## single Mn adatom on hydroxylated monoclinic HfO2(-111), with 2.3 terminal OH and 2.3 bridging OH per nm², unreacted on the surface
PBEsol results
remark: the same calculation in r2SCAN+rVV10 missed its lab check
adsorption energy relative to the isolated gas-phase atom (positive = exothermic): 1.36 eV

## amorphous SiO2 with 4.1 OH per nm², reaction O-H* + O-Pd(acac)* → (O)2Pd* + Hacac (later ligand exchange; following O-H* + Pd(acac)2 → O-Pd(acac)* + Hacac; the grafted Pd is bonded to one O and one OH of the surface), 1.45 nm² cell
RPBE//r2SCAN+rVV10 results
remark: r2SCAN+rVV10 missed its lab check on barriers; may be largely strain; one patch of a glass that a learned potential made
activation barrier from the start of the path: 1.19 eV
E$_a$,rev (from adsorbed products): 0.12 eV